Calculated properties

r2SCAN+rVV10 predicts that polar orthorhombic (Pca21) HfO2 with Ti on 9.38% of the cation sites (stress-free, one quasi-random Hf29Ti3O64 cell, single domain, axis 1 the long one and 3 along the polarization as counted from fluorite) (remark: not checked against measurements) has an elastic constant C11 of 319 GPa, an elastic constant C22 of 396 GPa, an elastic constant C33 of 387 GPa, an elastic constant C23 of 115 GPa, an elastic constant C13 of 74 GPa and an elastic constant C12 of 112 GPa.
DFT-r2SCAN predicts that wurtzite-type AlN with magnesium substituted on 8.33% and titanium on 8.33% of the cation sites (film orientation (0001), +2% biaxial strain, single quasi-random Al40Mg4Ti4N48 supercell, mono-domain) (remark: not checked against measurements) has an elastic constant C11 of 335 GPa, an elastic constant C12 of 115 GPa, an elastic constant C13 of 111 GPa, an elastic constant C33 of 254 GPa and an elastic constant C44 of 121 GPa.
DFT-r2SCAN gives Ga-doped wurtzite AlN with Ga on 66.7% of cation sites (stress-free, Ga32Al16N48 SQS supercell, one configuration, monodomain) (remark: not checked against measurements) an elastic constant C11 of 375 GPa, an elastic constant C12 of 134 GPa, an elastic constant C13 of 97 GPa, an elastic constant C33 of 402 GPa and an elastic constant C44 of 104 GPa.
DFT-r2SCAN gives polar orthorhombic (Pca21) HfO2 with In on 6.25% of the cation sites and compensating vacancies on 1.56% of the O sites ((001) film at +2% biaxial strain, one quasi-random Hf30In2O63 cell, single domain, axis 1 the long one and 3 along the polarization as counted from fluorite) (remark: not checked against measurements) an elastic constant C11 of 221 GPa, an elastic constant C22 of 368 GPa, an elastic constant C33 of 367 GPa, an elastic constant C23 of 110 GPa, an elastic constant C13 of 63 GPa and an elastic constant C12 of 68 GPa.